Compound & Symmetry & Method & Lattice constant a [Å] & Lattice constant b [Å] & Lattice constant c [Å] & Density [g/cm³] & Mean distance to the nearest neighbour [Å] & Mean distance from S to its 4 nearest neighbours [Å] & measured \\
\hline
Cu2 S3 Si1 & #44 & DFT-r2SCAN & 3.634 & 10.92 & 5.274 & 3.990 & 2.182 & 2.248 & Cu2 S3 Si1 (wurtzite, P63mc): density = 3.81 g/cm³ (300 K, high-temperature allotrope) \\